When Si2H6/NiSi(010) (Ni/Si-terminated, axis convention b < a < c) is calculated with detailed balance with unit sticking on optB88-vdW//rev-vdW-DF2 (remark: the same calculation in rev-vdW-DF2 missed its lab check on binding energies; an adsorbate has partly split), the log₁₀ of the desorption rate coefficient in s⁻¹ at 200 °C is 3.4, the log₁₀ of the desorption rate coefficient in s⁻¹ at 300 °C is 5.8 and the log₁₀ of the desorption rate coefficient in s⁻¹ at 400 °C is 7.6.